With TASK on r²SCAN geometries, we obtain for silicon (space group Fd-3m) substitutionally doped with sulfur to 3.9×10²⁰ atoms/cm³ (0.781 atomic percent) (periodic array of neutral dopants, at the undoped r2SCAN lattice, no spin-orbit coupling) (remark: not checked against measurements; its carriers are neither clearly free nor bound) a ΔEV on doping (host-core aligned) of -0.047 eV, an unfolded weight at the valence band edge Ev of 97 % and a S share of the VB edge of 0.7 %.
Calculations on an O atom (in CHO2; bonded to C, and to Y of the surface) of reacted HCOOH (split into CHO2 (on Y) and H (on O)) on surface-fluorinated bixbyite Y₂O₃(111) (3.1 F_br/nm²) (coverage 0.52 per nm²) with PBEsol ΔSCF on r²SCAN+rVV10 geometries (remark: its lab check passed, but had no case like this; other products may be lower) yield an O 1s core-level binding energy (CLBE, from the surface's pre-adsorption vacuum level, aligned to one measured peak) of 537.09 eV and an O 1s relative binding energy (substrate line set to zero) of 2.87 eV.
With r²SCAN+rVV10, we obtain for the ligand transfer F* + GaCl3 → Cl* + GaFCl2, which hands Cl to a top Hf atom (originally bonded to 5 F and 1 O) on amorphous HfO₂ with 6.7 F/nm² (1.19 nm² cell) (remark: one patch of a glass that a learned potential made; the surface is metastable, as it has a lower form) a q_Bader(Hf, reacting atom) at the TS of 2.78 e, a q_Bader(F, reacting atom) at the TS of -0.76 e, a q_Bader(Ga, reacting atom) at the TS of 1.86 e and a q_Bader(Cl, reacting atom) at the TS of -0.68 e.
Calculations on a CuInP₂S₆-type monolayer of AgScP₂S₆ (relaxed from a polar start, dipole pointing up) with r²SCAN+rVV10 (remark: it has no polar well) yield a lattice parameter a of 6.160 Å.
Calculations on As_O in baddeleyite (O₂Zr) (on the O site with 3 Zr neighbours at a mean 2.09 Å, net spin 1 μB at charge 0 and 0 μB at charge -1) with r2SCAN (remark: it has rearranged away from the named sites; one charge is never the lowest (negative U); the host also self-traps holes; such energies were too low in their lab check) yield a vertical emission energy for recombination of a valence band hole with the defect in charge state -1 of 1.82 eV and a vertical optical ionization energy, hole to the valence band, initial charge state 0 of 3.48 eV.
Calculations on an In atom (bonded to 4 O at 2.01 to 2.08 Å) in a-InGaZnO (In:Ga:Zn = 3:1:1) (defect-free, quenched sample 5) with HSE06 on r²SCAN geometries (remark: such values missed their lab check, which had only other elements; a learned potential made the glass) yield a ¹¹⁵In quadrupolar coupling constant C_Q of 267 MHz.
With HSE06, we obtain for Cd_Ga in beta-Ga₂O₃ (space group C2/m, No. 12) (charge 0, spin 1/2, on the Ga site with 6 O at a mean 2.00 Å, about C1 symmetry, nucleus: Ga with 4 O at 1.82 to 1.88 Å, 1.88 Å from the atom with the most spin) (remark: the isotropic part lacks core polarization) a ⁶⁹Ga A-tensor eigenvalue of least magnitude of -57.3 MHz, an intermediate-magnitude principal value of the ⁶⁹Ga hyperfine tensor of -61.3 MHz and a ⁶⁹Ga A-tensor eigenvalue of largest magnitude of -62.3 MHz.
Calculations on the band of the antisymmetric C-H stretch of CH3 bonded to C (mixed with the C-H stretch of CH bonded to two C and two Mo; one mode per cell) at the reacting site after the step Pt(MeCp)Me3 → Pt(MeCp)Me2* + Me* on clean Mo(110) surface (1.1 nm² cell) with r²SCAN+rVV10 (remark: other bonds also changed, which the equation doesn't show; the product may have lower forms) yield an average length of the bonds undergoing the stretching vibration of 1.094 Å, a k∥ (Cartesian, interatomic, along the bond) of 29.6 eV/Å² and a share of the assigned vibration in the band of 72 %.
With PBEsol, we obtain for an isolated W adatom on Cu(111) with 25% Co in the top layer (remark: the same calculation in r2SCAN+rVV10 missed its lab check on metal adatoms; the added element's arrangement is assumed; one such structure, met by chance) a ΔE_ads relative to the free atom, after incorporation into or rearrangement of the surface of -7.297 eV.
Calculations on interstitial O atom in the vicinity of the a-Al₂O₃/a-InGa₃Zn₂O₈ interface (5.4 Å into the amorphous Al2O3 from interface 1, bonded to 1 Al + 1 O at charge 0, bonded to 3 Al at charge -2) with HISS (remark: one site in one model; a metastable level in HSE06; the same calculation in HSE06 missed its lab check) yield a thermodynamic transition level ε(0/-1) relative to the valence band maximum of amorphous InGa₃Zn₂O₈ of 3.32 eV and a thermodynamic transition level ε(-1/-2) relative to the valence band maximum of amorphous InGa₃Zn₂O₈ of 1.66 eV.
Calculations on the aqueous WO₂(OH)-OWO₂OH + HF₂⁻ reaction (W–O cleavage, WO₃ cluster model) (2 further explicit waters, etchant at 1 mol/L, a path on which the metal first binds the new group) with ωB97M-V/SMD//B3LYP-D4 (remark: this method missed its lab check; rough, as its top isn't a saddle; the metal has fewer neighbors than in many solids, so may react far more easily than its film; the metal may hold too few waters; ωB97M-V's barriers on metals are below measured ones; forms with a further bridge, which can be much lower, were left out) yield a ΔG‡(25 °C, largest rise from reactants or any earlier minimum) of 38.2 kJ mol⁻¹ and a base-10 logarithm of the per-bond Eyring rate in s⁻¹ at 25 °C and an etchant concentration of 1 mol L⁻¹ of 6.1.
With r2SCAN, we obtain for a Zn atom (bonded to 4 O; 3.35 Å from the defect) at an O vacancy (charge +2; the missing O was bonded to 1 In, 1 Ga and 1 Zn; nearest metals Ga at 2.4 Å, In at 2.5 Å, Zn at 2.6 Å, Ga at 2.8 Å and Zn at 3.3 Å) in low-density amorphous InGaZnO₄ (5.24 g/cm³) (remark: such values missed their lab check; a learned potential made the glass; the sign means little, as η is near 1) a C_Q (e²qQ/h) of ⁶⁷Zn of 30.1 MHz and a quadrupolar asymmetry parameter ηQ of 0.98.